Computed values

Task: estimate the PBEsol result for HfZr4N (P-1) (remark: doubtful: it relaxed to a cell whose proportions differ from the given one's by over 8%).
Answer: cell volume per atom 19.2 A^3/atom

Q: What does HISS give for neutral rhodium on the vanadium site in AlRh<sub>9</sub>V<sub>2</sub> (P4/mmm) (48-atom supercell)?
A: The N(E) within ~0.4 eV of E<sub>F</sub> is 0.494 states/eV per atom.

Q: What does PBEsol give for Au<sub>4</sub>Cd<sub>4</sub>Ti<sub>3</sub>Zr<sub>5</sub> (Pm)?
A: The formation energy per atom is -0.29 eV/atom.

Q: What does BEEF-vdW give for the (100) surface of YSc2N3 (Pmmn) (6.5 Å film)?
A: The theoretical direct band gap is 0.933 eV.